Computed values

monoclinic Mo3S2SeTe3 (Cm), 2D slab, 1L | r2SCAN+rVV10+SOC (remark: doubtful) | electron affinity χ 4.3 eV
monoclinic Ni3Si4 (C2/m) | LDA (remark: doubtful: it includes the strain energy of another functional's geometry) | E_f -0.5 eV atom⁻¹
tetragonal Sr4Fe3IrSi4 (P-4m2), point defect V(Fe) (q = 0) (site 3 of 3), 24-site supercell | LDA | electronic density of states near the Fermi level (within about 0.4 eV) 0.813 states/eV per atom
rhombohedral CaNi4O8 (R-3m), point defect As(Ni) (site 1 of 2), site fraction 1/8 | Hartree-Fock | calculated largest Eg near the Fermi energy 7.579 eV | calculated E_LUMO − E_HOMO 7.579 eV
cubic NdCu2In (Fm-3m), (110) facet, 4.7 Å slab | PBEsol | spin polarisation near the Fermi level 68.61 % | largest local spin magnetic moment μ_spin 3.420 μ_B
tetragonal Au4In2SnSb (I4/mmm) | r²SCAN | a 5.668 angstrom | lattice parameter c 11.45 angstrom
TiRu3P2 (Pmc21), neutral Ru vacancy (site 2 of 3), 24-atom cell, from the pure elements | PET-MAD-S 1.6 (machine-learned potential) | formation enthalpy 1.8 eV
orthorhombic SiGe2 (C2221) | Tersoff (force field) | compression modulus 34 GPa
cubic perovskite BaMoO3, point defect Na(Ba), with 25% sodium | PBEsol+DMFT | largest long-lived d-shell local moment in the paramagnetic state 0.356 μ_B | highest instantaneous on-site magnetic moment of the d electrons 1.723 μ_B
Sc7Rh2Se2, film with its surfaces parallel to the (010) planes, film thickness ~14 Å, plane indexed on the ordered lattice, Ir replacing the outermost Rh atoms | r²SCAN | work function 3.8 eV
rhombohedral V7W6 (R-3m) | r²SCAN | a 4.926 angstrom | lattice parameter c 26.90 angstrom | mass per unit volume 12.86 g/cm³ | mean distance to the closest neighbouring atom 2.553 angstrom | minimum distance between any two atoms 2.435 angstrom
orthorhombic Sr2AgGa (Amm2), (010) facet, 6.8 Å slab | HISS | work function 3.0 eV
monoclinic Rb6Na2Au4BiSb3 (Cm) | PBEsol | average electron effective mass 0.31 m₀
AgIn3As2Te2 (P-4m2), Sn substituting for In (next to 2 As and 2 Te), 1 in 12 | HSE06 | largest local spin magnetic moment μ_spin 0.061 μ_B
rhombohedral VMoF6 (R-3), (10-10) facet, 7.4 Å slab | r²SCAN | ionisation energy 6.5 eV
monoclinic Nb2IrS6 (C2/m), 2D slab, 1L | r2SCAN+D3(BJ) | cleavage energy Ecl 0.4 J/m^2
monoclinic Ca2Au2MgZn3Ga2 (C2) | r2SCAN+SOC | atomic volume 20 Å3/atom
orthorhombic Ga3BP4 (Amm2) | r2SCAN-L | atomic volume 19 Å3/atom
C11b Cr2Al (I4/mmm), point defect Cd(Al), site fraction 1/9 | r2SCAN+rVV10 | ΔE_sub 2.0 eV
tetragonal Sr3CaZn2 (P4/mmm), point defect N(i) (q = 0), 24-atom cell, μi = μi(pure element) | PBEsol | formation enthalpy -2.0 eV
In3GaAl2P6 (Cm), neutral P vacancy (site 6 of 6), 36-atom cell | DD-RSH-CAM (remark: doubtful: a hybrid seldom loses a moment, so this one has probably kept a false state from its start) | calculated largest Eg near the Fermi energy 1.083 eV | calculated E_LUMO − E_HOMO 0.000 eV | M_tot per cell 0.000 μ_B | largest local spin magnetic moment μ_spin 0.000 μ_B
monoclinic SnInS2Br (P21/m) | LDA (remark: doubtful: it includes the strain energy of another functional's geometry) | E_f -0.7 eV atom⁻¹
monoclinic CdZnS2 (Cm), point defect Bi(Cd) (site 1 of 2), site fraction 1/8 | MACE-MPA-0 (machine-learned potential) | ΔE_sub 1.8 eV
trigonal CoNi (P-3m1), point defect V(Ni) (q = 0), 36-site supercell | r²SCAN | average displacement of first-nearest-neighbor atoms away from the defect site -0.018 angstrom | largest atomic shift in the host crystal 0.026 angstrom